{"formula": "Zr9O2N4", "sg": "C2/m", "xc": "r²SCAN", "formation energy [eV per atom]": -1.75}
{"formula": "ZrIr", "sg": "Cmcm", "xc": "r²SCAN", "formation energy [eV per atom]": -0.97}
{"formula": "double perovskite Ba2ScNbO6(110)", "sg": "Fm-3m", "xc": "r²SCAN", "surface energy [J/m²]": 1.33}
{"formula": "Bi12In3WO28(101)", "sg": "P1", "xc": "r²SCAN", "surface energy [J/m²]": 0.55}